Simulation summary

Co3Pb2Al (I4/mmm, no. 139) by PBEsol → net moment 0.3 μB/atom
CrP2Se6 (R3) by GAM → net moment 0.2 μB/atom
MnTe5 (Cmmm, no. 65) by LDA (remark: not the ground state) → net moment 0.6 μB/atom
Sc4WMn5 (P4/mmm, no. 123) by rev-vdW-DF2 → net moment 0.5 μB/atom
GdPd2Al3 (P6/mmm) by PBEsol → net moment 1.2 μB/atom
CrPt7 (I4/mmm), +3% uniaxial strain along [001] by N12 → net moment 0.3 μB/atom
Mg2MnBr6 (R-3, no. 148) by rev-vdW-DF2 → net moment 0.6 μB/atom
rutile VO2 (P4_2/mnm, no. 136), +2.25% [110]/[001] shear strain by PBEsol → net moment 0.3 μB/atom